DFT results

According to HISS+SOC, trigonal HfPt3S8 in P-3m1, trigonal (+1.5% (0001) biaxial strain) has a computed band gap of 1.24 eV.

At the HSE06 level, rhombohedral AsPPbZn in R3m, rhombohedral (constrained to the ZnSnPAs lattice) shows a computed band gap of 0.00 eV.

According to TASK, Bi3AlSe6 in R3m has a computed band gap of 1.44 eV.

At the LDA level, tetragonal CuIn2Ni in P4/mmm, tetragonal (constrained to the Mg2NiCu lattice) shows a computed band gap of 0.00 eV.

According to LDA, Nb2PbC in P63/mmc has a computed band gap of 0.00 eV.

At the PBEsol+D3(BJ) level, In2AlN3 in P3m1 shows a computed band gap of 0.29 eV.

According to HSE06, tetragonal ordered BeS0.5Se0.5 in I-42d, tetragonal has a computed band gap of 3.72 eV.

At the HSE06 level, LiBeP in P63/mmc shows a computed band gap of 2.19 eV.